Calculated properties

crystal & symmetry & method & mean nearest-neighbour distance of O [Å] & mean nearest-neighbour distance of S [Å] \\
\hline
Cs$_{6}$B$_{2}$SO$_{5}$ & Pm, No. 6 & r²SCAN & 1.378 & 1.944 \\
Pd$_{2}$P$_{4}$S$_{11}$O & P2, No. 3 & r²SCAN & 1.650 & 2.035 \\